Crystal & Functional & ρ$_{calc}$ [g cm⁻³] & Formation energy with respect to competing phases [meV/atom] & Cohesive energy per atom [eV per atom] & D(E$_F$) [per eV per atom] \\
\hline
antiperovskite SnCa$_3$O & DFT-PBE & 3.72 & -53 & 4.03 & 0.01 \\